* Ga3AlP4 [P-43m], Fe on Ga's site, an ordered alloy: HSE06 distance from the Fe atom to its nearest neighbour, P (charge 0) 2.36 Å, displacement of the Fe atom from the lattice site (charge 0) 0.00 Å, distance from the Fe atom to its nearest neighbour, P (charge -1) 2.37 Å, displacement of the Fe atom from the lattice site (charge -1) 0.00 Å